Relaxed structures from a DFT study of a vacancy of Te next to a vacancy of Te in CdTe (F-43m)

They can include metastable forms and reference structures, such as a clean host or a free molecule. Learned potentials proposed many of the starting structures, and made any amorphous part.

A periodic cell (Cd128Te126), relaxed in DD-r2SCAN (13.3% exact exchange):
254
Lattice="-13.0835 13.0835 13.0835 13.0835 -13.0835 13.0835 13.0835 13.0835 -13.0835" pbc="T T T"
Cd 13.096 9.802 -9.799
Cd 9.833 13.083 -9.813
Te 11.46 11.451 -8.167
Te 8.185 14.716 -8.18
Te 14.702 8.145 -8.14
Cd 9.807 9.793 -6.565
Cd 13.101 6.479 -6.476
Cd 16.353 9.8 -6.539
Cd 6.568 13.063 -6.536
Te 11.441 8.163 -4.909
Te 17.982 8.16 -4.898
Te 8.198 11.439 -4.902
Te 14.72 11.444 -4.903
Te 8.172 17.985 -4.911
Te 14.69 4.81 -4.808
Cd 6.545 3.268 -3.27
Cd 9.829 6.511 -3.262
Cd 16.351 6.511 -3.265
Cd 6.531 9.801 -3.289
Cd 13.08 9.802 -3.278
Cd 9.832 13.088 -3.268
Cd 6.526 16.348 -3.282
Cd 3.264 19.638 -3.258
Cd 13.131 3.098 -3.097
Te 4.899 4.914 -1.653
Te 8.175 8.165 -1.651
Te 8.171 1.633 -1.619
Te 11.461 4.868 -1.622
Te 17.968 4.863 -1.618
Te 14.717 8.168 -1.64
Te 4.905 11.44 -1.642
Te 11.452 11.443 -1.633
Te 8.164 14.711 -1.647
Te 4.897 17.981 -1.638
Te 1.632 21.273 -1.623
Cd 0.012 0.014 -0.01
Cd 6.548 -0.014 0.025
Cd 9.851 3.22 0.033
Cd 16.269 3.212 -0.047
Cd 22.89 3.247 -0.019
Cd 3.27 3.273 -0.013
Cd 6.551 6.525 -0.003
Cd 13.082 6.531 -0.002
Cd 19.615 6.524 -0.011
Cd 3.269 9.8 -0.003
Cd 9.803 9.803 -0.009
Cd 16.353 9.809 -0.012
Cd 6.534 13.073 0.002
Cd 13.079 13.079 0.011
Cd 3.263 16.344 0.002
Cd 9.776 16.338 0.003
Cd 0.001 19.62 0.004
Cd 6.509 19.611 0.025
Cd 13.384 -0.587 0.696
Te 8.208 -1.633 1.638
Te 11.502 1.542 1.599
Te -1.624 1.645 1.638
Te 4.895 1.638 1.635
Te 18.021 1.631 1.582
Te 1.637 4.909 1.631
Te 8.185 4.884 1.632
Te 14.72 4.895 1.632
Te -1.631 8.179 1.631
Te 4.918 8.175 1.631
Te 11.444 8.172 1.628
Te 17.989 8.17 1.627
Te 1.643 11.45 1.634
Te 8.183 11.451 1.633
Te -1.635 14.715 1.638
Te 4.92 14.729 1.638
Te 1.638 17.986 1.64
Te -1.627 21.258 1.644
Te 1.634 -1.609 1.662
Te 4.89 21.266 1.652
Cd 13.384 -2.576 2.684
Cd 13.017 3.267 3.204
Cd 19.651 3.276 3.25
Cd 6.548 -3.246 3.257
Cd 3.26 0.041 3.312
Cd 9.837 0.036 3.308
Cd 0.014 3.276 3.281
Cd 6.524 3.277 3.275
Cd -3.251 6.545 3.276
Cd 3.274 6.546 3.265
Cd 9.805 6.536 3.267
Cd 16.352 6.536 3.263
Cd -0.005 9.824 3.267
Cd 6.547 9.816 3.273
Cd 13.078 9.81 3.262
Cd -3.277 13.091 3.28
Cd 3.281 13.088 3.269
Cd 9.807 13.092 3.278
Cd -0.003 16.354 3.273
Cd 6.555 16.374 3.277
Cd -3.26 19.625 3.29
Cd 3.264 19.621 3.292
Cd 16.65 0.316 3.587
Te 11.502 -1.672 4.813
Te 8.171 -4.89 4.904
Te 18.021 -1.689 4.902
Te 4.894 -1.636 4.91
Te 8.153 1.642 4.914
Te 14.65 1.66 4.931
Te -1.615 4.919 4.928
Te 4.898 4.921 4.917
Te 11.445 4.901 4.902
Te 17.986 4.885 4.893
Te 1.638 8.188 4.9
Te 8.182 8.18 4.904
Te 14.716 8.173 4.898
Te -1.638 11.449 4.919
Te 4.916 11.458 4.909
Te 11.449 11.451 4.902
Te -4.906 14.731 4.92
Te 1.646 14.725 4.906
Te 8.178 14.733 4.918
Te -1.63 17.977 4.929
Te 4.897 17.977 4.927
Te 1.653 1.7 4.971
Cd 13.131 -6.368 6.369
Cd 6.545 -6.541 6.539
Cd 16.269 -3.318 6.483
Cd 9.851 -3.238 6.491
Cd 13.017 -0.067 6.538
Cd 0.014 0.01 6.547
Cd 6.524 0.004 6.548
Cd -3.26 3.27 6.541
Cd 9.804 3.268 6.539
Cd 6.546 6.55 6.55
Cd 13.073 6.543 6.536
Cd 19.609 6.531 6.536
Cd -3.308 9.816 6.525
Cd 3.329 9.765 6.536
Cd 9.813 9.814 6.543
Cd 16.346 9.815 6.531
Cd 0.02 13.092 6.537
Cd 16.334 3.286 6.557
Cd 3.269 3.37 6.641
Cd 0.064 6.524 6.554
Cd -6.529 13.09 6.562
Cd 6.539 13.093 6.565
Cd -3.249 16.333 6.577
Cd 3.267 16.345 6.583
Te 14.69 -8.079 8.082
Te 11.461 -4.893 8.139
Te 17.968 -4.889 8.134
Te 8.185 -1.639 8.155
Te 14.72 -1.639 8.166
Te 4.898 1.646 8.192
Te 11.445 1.63 8.172
Te 17.986 1.622 8.156
Te -1.615 1.657 8.19
Te 8.184 4.907 8.178
Te 14.71 4.918 8.189
Te -1.664 8.142 8.161
Te 4.912 8.15 8.196
Te 11.445 8.177 8.181
Te 17.98 8.175 8.169
Te -4.883 11.46 8.212
Te 1.697 11.461 8.164
Te 8.19 11.46 8.182
Te -1.613 14.686 8.22
Te 4.875 14.684 8.225
Te -4.908 17.989 8.171
Te 8.175 17.984 8.176
Te 1.699 5.064 8.335
Cd -0.346 10.169 9.508
Cd 13.101 -9.748 9.75
Cd 9.829 -6.533 9.782
Cd 16.351 -6.537 9.782
Cd 6.551 -3.274 9.796
Cd 13.082 -3.273 9.802
Cd 3.274 -0.006 9.818
Cd 9.805 -0.004 9.807
Cd 16.352 -0.008 9.807
Cd 0.064 3.282 9.795
Cd 6.546 3.279 9.821
Cd 13.073 3.265 9.814
Cd -3.34 6.565 9.836
Cd 9.793 6.555 9.826
Cd -6.575 9.837 9.799
Cd 13.084 9.816 9.807
Cd 6.512 9.855 9.801
Cd 9.824 13.103 9.812
Cd 6.539 16.339 9.811
Cd -3.233 13.069 9.898
Cd 3.263 13.09 9.947
Cd 3.128 6.848 10.119
Te 14.702 -11.412 11.416
Te 11.441 -8.18 11.434
Te 8.175 -4.922 11.436
Te 14.717 -4.912 11.439
Te 4.918 -1.64 11.446
Te 11.444 -1.643 11.443
Te 14.716 1.627 11.444
Te -1.664 4.89 11.413
Te 4.912 4.925 11.421
Te 11.445 4.91 11.448
Te 8.144 8.178 11.449
Te 11.457 11.456 11.446
Te 1.638 1.629 11.459
Te 8.182 1.633 11.451
Te -4.966 8.182 11.453
Te 4.79 11.313 11.516
Te -8.193 11.465 11.453
Te 8.144 14.682 11.462
Te -1.559 11.49 11.59
Te 1.529 14.449 11.712
Cd 3.315 8.786 12.057
Cd 3.329 3.265 13.036
Cd -3.281 9.775 13.046
Cd 6.515 12.954 13.045
Cd 13.08 -6.549 13.073
Cd 9.803 -3.28 13.074
Cd 6.547 0.002 13.087
Cd 13.078 -0.009 13.081
Cd 9.813 3.272 13.086
Cd 6.512 6.53 13.126
Cd -9.822 9.831 13.102
Cd 9.824 9.782 13.053
Cd -0.346 6.237 13.441
Te 4.79 8.245 14.584
Te 8.198 -8.173 14.71
Te 1.643 -1.637 14.721
Te 8.182 -1.638 14.722
Te -1.638 1.648 14.72
Te 4.916 1.638 14.729
Te -4.883 4.94 14.731
Te 1.697 4.893 14.732
Te 8.19 4.911 14.732
Te 8.214 11.436 14.707
Te -1.559 8.319 14.761
Cd 6.515 9.774 16.225
Cd 6.534 -3.269 16.344
Cd -3.233 6.627 16.34
Cd 3.281 -0.002 16.359
Cd 0.02 3.266 16.363
Cd 6.539 3.294 16.364
Cd 3.263 6.675 16.361
Te 1.53 8.441 17.721
Te 8.164 -4.918 17.982
Te 4.92 -1.633 18
Te 1.646 1.635 17.997
Te -1.612 4.949 17.957
Te 4.875 4.954 17.955
Te 8.144 8.191 17.953
Cd -0.003 0.002 19.625
Cd -3.249 3.306 19.604
Cd 3.267 3.312 19.616
Cd 6.539 6.54 19.611
Te -1.63 1.658 21.248
Te 4.897 1.656 21.248
Te 1.638 -1.631 21.257
Cd 3.264 0.021 22.892

A periodic cell (Cd128Te126, charge +4), relaxed in r2SCAN:
254
Lattice="-13.1149 13.1149 13.1149 13.1149 -13.1149 13.1149 13.1149 13.1149 -13.1149" pbc="T T T"
Cd 13.121 13.104 -13.103
Cd 9.923 13.112 -9.819
Te 8.302 8.189 -8.174
Te 14.758 8.196 -8.188
Te 11.536 11.482 -8.204
Cd 13.135 6.554 -6.554
Cd 9.961 9.88 -6.537
Cd 6.983 13.541 -6.126
Te 8.21 4.905 -4.899
Te 14.761 4.915 -4.918
Te 11.494 8.186 -4.901
Te 8.228 11.418 -4.874
Te 14.756 11.47 -4.919
Te 11.458 14.744 -4.929
Te 8.186 18.016 -4.929
Te 5.129 7.985 -4.786
Cd 9.863 6.55 -3.265
Cd 16.385 6.57 -3.291
Cd 13.137 9.838 -3.268
Cd 3.28 19.695 -3.268
Cd 9.885 13.112 -3.23
Cd 6.554 16.443 -3.23
Cd 3.292 6.466 -3.119
Cd 6.648 9.822 -3.119
Cd 3.264 13.206 -3.119
Te 18.056 4.944 -1.67
Te 8.19 14.748 -1.651
Te 1.656 1.621 -1.619
Te 14.773 1.653 -1.649
Te 4.956 4.856 -1.564
Te 11.484 4.905 -1.633
Te 1.651 8.209 -1.629
Te 8.258 8.158 -1.564
Te 14.76 8.193 -1.637
Te 4.905 11.463 -1.629
Te 11.493 11.459 -1.619
Te 1.6 14.816 -1.564
Te 4.901 18.051 -1.619
Te 1.635 21.318 -1.637
Cd 16.407 3.34 -0.056
Cd 9.84 3.274 0.001
Cd -0.014 6.544 0.018
Cd 13.114 6.565 -0.01
Cd 19.66 6.565 0.012
Cd 6.571 13.129 0.018
Cd 9.829 16.387 -0.004
Cd 3.271 3.236 0.056
Cd 6.574 6.54 0.056
Cd 3.278 9.836 0.061
Cd 9.878 9.843 0.056
Cd -0.018 13.132 0.056
Cd 3.285 16.436 0.056
Te 21.363 -1.57 1.582
Te 11.49 1.624 1.646
Te -1.631 1.652 1.63
Te 18.102 1.691 1.582
Te 1.643 4.924 1.638
Te 14.762 4.92 1.625
Te -1.634 8.201 1.638
Te 8.19 11.472 1.638
Te 14.756 11.467 1.639
Te 4.913 14.748 1.638
Te 11.462 14.745 1.631
Te 8.187 18.02 1.63
Te 4.909 21.314 1.639
Te 4.931 1.615 1.663
Te 8.218 4.896 1.663
Te 4.924 8.191 1.652
Te 11.499 8.183 1.663
Te 1.633 11.482 1.652
Te -1.662 14.776 1.663
Te 1.625 18.057 1.663
Cd 15.986 0.479 2.843
Cd 6.52 -3.253 3.258
Cd 3.274 -0.009 3.29
Cd 9.749 0.061 3.251
Cd 0.011 3.285 3.279
Cd 6.542 3.287 3.286
Cd 13.053 3.365 3.251
Cd 19.668 3.367 3.296
Cd -3.273 6.569 3.279
Cd 3.274 6.557 3.289
Cd 9.827 6.572 3.285
Cd 16.367 6.595 3.258
Cd 0 9.832 3.289
Cd 6.557 9.84 3.289
Cd 13.124 9.84 3.289
Cd -3.271 13.1 3.285
Cd 3.282 13.115 3.289
Cd 9.829 13.104 3.279
Cd 0.014 16.386 3.285
Cd 6.546 16.387 3.279
Cd -3.193 19.611 3.251
Cd 3.282 19.682 3.29
Cd 0.037 22.926 3.258
Te 4.913 -1.638 4.927
Te 11.369 -1.632 4.941
Te 1.644 1.647 4.91
Te 8.177 1.659 4.943
Te 14.746 1.745 4.941
Te 21.342 1.67 4.87
Te -1.624 4.934 4.904
Te 4.913 4.922 4.918
Te 11.455 4.938 4.943
Te 18.039 4.979 4.911
Te -4.911 8.202 4.91
Te 1.641 8.199 4.917
Te 8.193 8.202 4.918
Te 14.753 8.201 4.927
Te -1.636 11.471 4.918
Te 4.915 11.473 4.917
Te 11.467 11.47 4.91
Te -4.899 14.735 4.943
Te 8.18 14.738 4.904
Te 1.643 14.751 4.918
Te -1.62 18.014 4.943
Te 4.912 18.025 4.91
Cd 12.973 0.142 6.399
Cd -3.237 3.322 6.549
Cd 3.283 3.277 6.549
Cd 6.559 6.555 6.542
Cd -3.281 9.841 6.549
Cd 3.278 9.836 6.546
Cd 9.837 9.831 6.549
Cd -0.003 13.117 6.542
Cd 3.273 16.395 6.549
Cd 9.793 16.351 6.549
Cd 3.278 -3.279 6.559
Cd 9.71 -3.322 6.578
Cd 0.038 0.026 6.574
Cd 6.536 0.004 6.561
Cd 9.813 3.301 6.572
Cd 16.436 3.404 6.578
Cd -6.533 6.596 6.574
Cd 0.009 6.567 6.554
Cd 13.111 6.579 6.561
Cd -6.554 13.094 6.561
Cd 6.547 13.105 6.554
Cd 13.089 13.076 6.574
Cd -3.257 16.371 6.572
Cd 6.518 19.647 6.574
Cd 12.688 -6.984 6.989
Cd 16.393 -3.279 7.971
Te 8.213 -8.187 8.186
Te 14.811 -8.228 8.241
Te 4.915 -4.913 8.196
Te 11.443 -4.86 8.24
Te 8.177 -1.628 8.214
Te 4.91 1.642 8.197
Te 11.462 1.653 8.216
Te 17.975 1.671 8.241
Te 1.629 4.905 8.182
Te 8.183 4.931 8.208
Te 14.743 4.937 8.214
Te -1.653 8.187 8.182
Te 4.92 8.195 8.179
Te 11.472 8.204 8.197
Te 18.027 8.199 8.196
Te -4.916 11.468 8.197
Te 1.636 11.478 8.179
Te 8.209 11.486 8.182
Te -8.186 14.735 8.214
Te -1.627 14.741 8.208
Te 4.928 14.768 8.182
Te 14.542 -1.428 8.329
Cd 6.534 -3.28 9.847
Cd 3.286 -0.013 9.824
Cd -0.007 3.271 9.815
Cd 6.555 3.271 9.824
Cd 3.296 6.529 9.78
Cd -3.287 6.551 9.815
Cd 9.844 6.56 9.824
Cd -6.571 9.844 9.824
Cd 6.586 9.818 9.78
Cd 13.127 9.828 9.824
Cd -0.029 9.854 9.78
Cd -9.838 13.092 9.847
Cd -3.288 13.113 9.824
Cd 3.26 13.144 9.78
Cd 9.843 13.121 9.815
Cd 0.002 16.402 9.824
Cd 6.563 16.401 9.815
Cd 13.118 -9.886 9.885
Cd 9.786 -6.554 9.885
Cd 9.808 0.007 9.85
Cd 13.107 3.306 9.85
Cd -6.551 16.366 9.85
Cd 13.023 -3.265 9.996
Te 1.615 1.614 11.445
Te -4.945 8.173 11.445
Te 1.626 8.184 11.401
Te 4.93 11.488 11.401
Te 11.501 11.499 11.445
Te 11.481 -8.191 11.463
Te 8.178 -4.901 11.496
Te 4.912 -1.636 11.478
Te 8.187 1.653 11.482
Te -1.657 4.901 11.455
Te 4.898 4.905 11.466
Te 11.461 4.928 11.482
Te 8.21 8.217 11.466
Te -8.194 11.47 11.478
Te -1.653 11.456 11.466
Te -4.905 14.745 11.482
Te 8.213 14.771 11.455
Te 11.413 -1.6 11.55
Cd 3.278 9.836 12.926
Cd 6.592 6.522 13.028
Cd 0.002 6.56 13.014
Cd 6.554 13.112 13.014
Cd -0.036 13.15 13.028
Cd 9.842 -9.829 13.111
Cd 3.278 -3.279 13.11
Cd 0.011 -0.007 13.127
Cd 6.557 -0.008 13.105
Cd 3.264 3.218 13.058
Cd 9.831 3.283 13.116
Cd -6.565 6.569 13.127
Cd 13.122 6.557 13.105
Cd -9.837 9.836 13.11
Cd -3.34 9.822 13.058
Cd 9.897 9.85 13.058
Cd -6.566 13.115 13.105
Cd 9.793 -3.286 13.171
Te 8.209 -8.188 14.745
Te 4.909 1.637 14.74
Te 1.569 4.866 14.697
Te -1.692 8.127 14.697
Te 4.892 8.222 14.682
Te 11.477 8.206 14.74
Te -4.921 11.467 14.74
Te 1.664 11.45 14.682
Te 4.915 -4.909 14.753
Te 8.172 -1.626 14.778
Te 8.181 4.933 14.761
Te -11.467 11.473 14.753
Cd 3.685 6.078 15.958
Cd 7.036 9.429 15.958
Cd -0.48 10.243 15.958
Cd 6.547 -3.282 16.404
Cd 3.304 -0.037 16.373
Cd 0.003 3.191 16.411
Cd 6.618 3.192 16.366
Cd -3.367 6.561 16.411
Te 4.918 -1.644 18.042
Te 1.632 1.579 18.026
Te -1.671 4.888 17.985
Te -4.979 8.19 18.026
Te 4.925 4.813 18.056
Cd 6.698 6.416 19.514
Cd 3.278 -3.279 19.674
Cd 3.235 3.153 19.693
Te 1.644 -1.642 21.311
Te -1.63 1.656 21.301

A periodic cell (Cd128Te126), relaxed in r2SCAN:
254
Lattice="-13.1149 13.1149 13.1149 13.1149 -13.1149 13.1149 13.1149 13.1149 -13.1149" pbc="T T T"
Cd 13.127 9.825 -9.823
Cd 9.856 13.114 -9.837
Te 14.737 8.164 -8.16
Te 11.487 11.477 -8.187
Te 8.204 14.751 -8.2
Cd 9.829 9.817 -6.582
Cd 16.393 9.823 -6.555
Cd 6.582 13.093 -6.554
Cd 13.132 6.494 -6.491
Te 11.468 8.182 -4.921
Te 18.026 8.179 -4.911
Te 8.217 11.467 -4.914
Te 14.756 11.471 -4.915
Te 8.192 18.028 -4.923
Te 14.725 4.822 -4.819
Cd 9.853 6.527 -3.27
Cd 16.391 6.527 -3.274
Cd 6.546 9.825 -3.297
Cd 13.111 9.826 -3.286
Cd 9.855 13.12 -3.276
Cd 6.542 16.387 -3.29
Cd 3.272 19.685 -3.266
Cd 13.163 3.105 -3.104
Te 4.912 4.925 -1.657
Te 8.194 8.184 -1.656
Te 8.184 14.746 -1.65
Te 8.193 1.636 -1.623
Te 11.489 4.88 -1.625
Te 18.011 4.874 -1.622
Te 14.753 8.188 -1.645
Te 4.917 11.467 -1.645
Te 11.479 11.47 -1.637
Te 4.909 18.024 -1.642
Te 1.636 21.324 -1.627
Cd 0.012 0.013 -0.011
Cd 6.566 -0.016 0.025
Cd 9.875 3.228 0.033
Cd 16.306 3.22 -0.048
Cd 3.278 3.28 -0.013
Cd 22.944 3.254 -0.019
Cd 6.568 6.541 -0.003
Cd 13.114 6.547 -0.001
Cd 19.661 6.539 -0.011
Cd 3.277 9.824 -0.003
Cd 9.826 9.827 -0.009
Cd 16.392 9.833 -0.012
Cd 6.55 13.105 0.002
Cd 13.109 13.11 0.012
Cd 3.271 16.383 0.002
Cd 9.801 16.378 0.003
Cd 0.001 19.667 0.004
Cd 6.524 19.658 0.025
Cd 13.424 -0.589 0.702
Te 8.231 -1.637 1.642
Te 11.532 1.543 1.601
Te -1.628 1.649 1.641
Te 4.907 1.642 1.639
Te 18.064 1.635 1.583
Te 1.641 4.92 1.635
Te 8.205 4.895 1.636
Te 14.756 4.907 1.636
Te -1.635 8.199 1.634
Te 4.93 8.194 1.635
Te 11.471 8.192 1.632
Te 18.032 8.191 1.631
Te 1.647 11.477 1.638
Te 8.202 11.478 1.637
Te -1.64 14.751 1.642
Te 4.932 14.765 1.642
Te 1.642 18.029 1.644
Te -1.631 21.309 1.647
Te 1.638 -1.613 1.666
Te 4.902 21.317 1.657
Cd 13.424 -2.577 2.69
Cd 13.047 3.276 3.21
Cd 6.566 -3.254 3.263
Cd 3.268 0.041 3.32
Cd 9.862 0.037 3.316
Cd 0.013 3.283 3.289
Cd 6.54 3.285 3.283
Cd 19.696 3.282 3.257
Cd -3.259 6.56 3.284
Cd 3.281 6.562 3.272
Cd 9.829 6.552 3.275
Cd 16.391 6.552 3.272
Cd -0.006 9.848 3.274
Cd 6.562 9.84 3.281
Cd 13.108 9.834 3.27
Cd -3.285 13.122 3.288
Cd 3.289 13.12 3.277
Cd 9.83 13.124 3.287
Cd -0.003 16.393 3.282
Cd 6.572 16.414 3.285
Cd -3.268 19.672 3.298
Cd 3.272 19.668 3.3
Cd 16.688 0.317 3.596
Te 11.532 -1.678 4.822
Te 8.193 -4.902 4.915
Te 18.063 -1.696 4.913
Te 4.907 -1.64 4.921
Te 8.173 1.646 4.925
Te 14.682 1.664 4.943
Te -1.619 4.93 4.94
Te 4.91 4.932 4.929
Te 11.472 4.912 4.913
Te 18.029 4.896 4.905
Te 1.642 8.208 4.911
Te 8.202 8.2 4.916
Te 14.751 8.192 4.91
Te -1.642 11.477 4.931
Te 4.927 11.485 4.921
Te 11.475 11.478 4.915
Te -4.918 14.767 4.932
Te 1.649 14.76 4.918
Te 8.197 14.768 4.931
Te -1.634 18.02 4.941
Te 4.909 18.02 4.939
Te 1.657 1.703 4.982
Cd 13.163 -6.383 6.384
Cd 16.306 -3.327 6.499
Cd 9.875 -3.246 6.507
Cd -3.314 9.839 6.543
Cd 16.385 9.838 6.547
Cd 13.047 -0.069 6.554
Cd 0.014 0.01 6.562
Cd 6.54 0.004 6.563
Cd -3.268 3.278 6.556
Cd 9.826 3.276 6.555
Cd 16.373 3.292 6.571
Cd 0.064 6.539 6.568
Cd 19.657 6.546 6.552
Cd 6.562 6.566 6.565
Cd 13.104 6.558 6.552
Cd 3.336 9.787 6.551
Cd 9.835 9.838 6.561
Cd -6.543 13.121 6.578
Cd 0.021 13.121 6.554
Cd 6.555 13.124 6.582
Cd -3.256 16.371 6.593
Cd 3.275 16.384 6.599
Cd 3.278 3.376 6.655
Te 14.725 -8.098 8.101
Te 11.489 -4.904 8.158
Te 18.011 -4.901 8.153
Te 8.205 -1.642 8.174
Te 14.756 -1.643 8.186
Te 4.91 1.65 8.211
Te 11.472 1.634 8.191
Te 18.029 1.626 8.175
Te -1.619 1.661 8.209
Te 8.203 4.919 8.198
Te 14.745 4.929 8.208
Te -1.667 8.161 8.181
Te 4.923 8.17 8.218
Te 11.472 8.196 8.201
Te 18.024 8.194 8.188
Te -4.893 11.488 8.232
Te 1.704 11.489 8.185
Te 8.207 11.487 8.204
Te -1.616 14.721 8.24
Te 4.886 14.72 8.245
Te -4.919 18.032 8.191
Te 8.195 18.027 8.196
Te 1.704 5.074 8.353
Cd -0.347 10.196 9.531
Cd 13.132 -9.77 9.773
Cd 16.391 -6.553 9.806
Cd 9.853 -6.549 9.806
Cd 6.568 -3.282 9.819
Cd 13.114 -3.28 9.826
Cd 3.282 -0.007 9.841
Cd 9.829 -0.004 9.831
Cd 16.391 -0.007 9.831
Cd 0.064 3.289 9.818
Cd 6.562 3.286 9.845
Cd 13.104 3.273 9.837
Cd 13.116 9.84 9.831
Cd -6.591 9.861 9.822
Cd 6.523 9.882 9.83
Cd 9.847 13.134 9.836
Cd -6.553 16.389 9.838
Cd 6.554 16.379 9.835
Cd -3.349 6.582 9.861
Cd 9.815 6.572 9.851
Cd -3.237 13.097 9.923
Cd 3.272 13.123 9.973
Cd 3.136 6.86 10.139
Te 14.737 -11.439 11.443
Te -1.667 4.902 11.44
Te 4.923 4.939 11.449
Te 11.468 -8.2 11.461
Te 8.194 -4.934 11.463
Te 14.753 -4.924 11.467
Te 4.93 -1.644 11.473
Te 11.471 -1.647 11.471
Te 1.642 1.632 11.487
Te 8.202 1.637 11.479
Te 14.751 1.631 11.471
Te 11.472 4.922 11.475
Te -4.979 8.203 11.481
Te 8.161 8.198 11.477
Te 4.794 11.337 11.55
Te -8.213 11.492 11.481
Te 11.484 11.483 11.473
Te 8.162 14.716 11.489
Te -1.557 11.52 11.623
Te 1.531 14.482 11.742
Cd 3.312 8.799 12.078
Cd 13.111 -6.565 13.105
Cd 9.826 -3.288 13.106
Cd 6.562 0.002 13.119
Cd 13.108 -0.008 13.113
Cd 3.336 3.273 13.066
Cd 9.835 3.282 13.117
Cd -3.286 9.798 13.077
Cd 9.847 9.805 13.084
Cd -9.846 9.854 13.133
Cd 6.53 12.983 13.075
Cd 6.523 6.551 13.161
Cd -0.347 6.252 13.475
Te 4.794 8.271 14.616
Te 8.217 -8.193 14.746
Te 8.233 11.463 14.742
Te 1.647 -1.641 14.756
Te 8.202 -1.642 14.757
Te 4.927 1.642 14.764
Te -1.642 1.652 14.756
Te 1.704 4.906 14.768
Te 8.207 4.925 14.766
Te -4.893 4.953 14.767
Te -1.557 8.344 14.799
Cd 6.53 9.796 16.262
Cd 6.55 -3.277 16.384
Cd 3.289 -0.001 16.399
Cd 0.021 3.275 16.4
Cd 6.554 3.303 16.403
Cd -3.237 6.644 16.376
Cd 3.272 6.694 16.402
Te 1.531 8.463 17.761
Te 8.184 -4.929 18.025
Te 4.932 -1.637 18.044
Te 1.649 1.639 18.039
Te -1.616 4.961 18
Te 4.886 4.966 17.999
Te 8.163 8.21 17.995
Cd -0.003 0.003 19.672
Cd -3.256 3.314 19.65
Cd 3.275 3.32 19.663
Cd -6.553 6.559 19.668
Cd 6.554 6.556 19.658
Te 1.642 -1.635 21.308
Te -1.635 1.662 21.299
Te 4.909 1.66 21.299
Cd 3.272 0.021 22.947
